At the non-SCC DFTB (tight binding) level, alpha-quartz SiO2 (P3121) (+1.5% biaxial strain in the (0001) plane) shows an E(ε) − E(0) of 1.294 meV atom⁻¹ and an avg. in-plane stress (+ = tension) of 1.082 GPa.